DFT results

CaGa2SiO6 (space group P-1)
functional: r²SCAN, averaged at 300 K
direction-averaged hole mass: 4.10 m_0

CaAl2O4 (space group P63)
functional: r²SCAN
high-frequency relative permittivity: 2.77
minimum optical vibrational frequency: 54 cm⁻¹
ω_max(Γ) with LO–TO splitting: 926 cm⁻¹
Pekar factor 1/ε∞ − 1/ε_0: 0.249

LiZnP (space group P63mc)
functional: r²SCAN
magnetization M: 0.00 Bohr magnetons per atom

Sc3Be2P2 (space group R-3m)
functional: a learned potential, which relaxed it where DFT didn't
V (MLIP-relaxed): 15.96 Å³ per atom
formation energy after relaxation with a machine-learned potential only: -0.975 eV per atom
energy above the convex hull after relaxation with a machine-learned potential alone: 52 meV per atom

elpasolite ScNaK2F6 (space group Fm-3m, #225)
functional: r²SCAN, of the electrons alone, at long wavelengths
index of refraction (n): 1.425
n_max − n_min: 0.000

tetragonal OsCaB (space group P4/nmm, #129)
functional: r²SCAN
D_calc: 6.15 g/cm³
formation energy ΔEcp relative to the most competing phases: 30 meV per atom
cohesive energy: 5.73 eV per atom
density of states at the Fermi level: 0.66 per eV per atom

rhombohedral BaRaNH (space group R-3m, #166)
functional: r²SCAN+rVV10
cell volume per atom: 24.6 Å³ per atom

monoclinic HfSc2Se4 (space group P21/m, #11)
functional: r²SCAN+rVV10
magnetization M: 0.00 Bohr magnetons per atom

Na2ZrHg3 (space group P4/mmm)
functional: r²SCAN
cell volume per atom: 23.3 Å³ per atom

rhombohedral Cu4Li2Na2S5 (space group R-3m, #166), wavelength: 800, thickness: 10
functional: r²SCAN
minimum plasma energy over polarizations: 0.39 eV
Ep,mid/Ep,max of the three principal plasma energies: 1
spectral width of the transparent region above the lowest plasmon frequency: 1.40 eV
reflectivity R(λ = 800 nm): 56 %
−ε1/ε2 at 800 nm: 0.63
CIELAB L*: 37

tetragonal ZrBeTe (space group I4/mmm, #139)
functional: r²SCAN+rVV10
magnetization M: 0.00 Bohr magnetons per atom

monoclinic MgCu3S8 (space group P2/m, #10)
functional: r²SCAN
cell volume per atom: 17.1 Å³ per atom

rhombohedral TiScN2 (space group R-3m, #166)
functional: r²SCAN
ΔEf: -2.04 eV per atom

orthorhombic LaNaSiO4 (space group Pnma, #62)
functional: HSE06, on the structure from r²SCAN
high-frequency dielectric constant (HSE06): 2.84

VFeGe (space group F-43m)
functional: r²SCAN
magnetization M: 0.31 Bohr magnetons per atom

2H-LiTaSe2 (space group P63/mmc), temperature: 300
functional: Boltzmann equation in PET-MAD (on a structure that the potential relaxed and DFT didn't)
orientationally averaged κph at T = 300 K from the BTE with MLIP force constants: 3.70 W m-1 K-1
lattice thermal conductivity (LTC) along the highest-LTC direction, MLFF-based BTE, 300 K: 4.80 W m-1 K-1
LTC in the most thermally resistive direction at 300 K from the phonon Boltzmann equation with MLIP force constants: 1.50 W m-1 K-1
max/min LTC anisotropy at 300 K (MLIP-BTE): 3.09
average lattice thermal conductivity without isotope scattering at 300 K from the Boltzmann transport equation with a machine-learned interatomic potential: 3.80 W m-1 K-1
mean relative phonon linewidth at 300 K (BTE, machine-learning potential): 3.9 %